Simulation summary

| Formula | Case | Theory | Remark | Change in the mean binding-energy difference O 1s less In 3d (relative to crystalline In2O3) [eV] | Change in the mean binding-energy difference O 1s less Ga 2p (relative to crystalline β-Ga2O3) [eV] | Change in the mean binding-energy difference O 1s less Zn 2p (relative to crystalline ZnO) [eV] |
|---|---|---|---|---|---|---|
| amorphous InGaZnO4 quenched at 270 K/ps | undefected host, quenched structure no. 7 | HSE06 ΔSCF on r²SCAN geometries | such values missed their lab check; a learned potential made the glass | -0.01 | -0.27 | -0.32 |